First-principles data

Cr2 Sc1 Te4 (C2/m, monoclinic)
functional: r2SCAN+rVV10
⟨V_Bader⟩(Sc): 11.7 Å³
⟨V_Bader⟩(Cr): 12.8 Å³
⟨V_Bader⟩(Te): 36.6 Å³

Ag3 Cl6 Ni1 (R-3, rhombohedral)
functional: r2SCAN+U
⟨V_Bader⟩(Ag): 19.2 Å³
⟨V_Bader⟩(Ni): 10.3 Å³
⟨V_Bader⟩(Cl): 25.7 Å³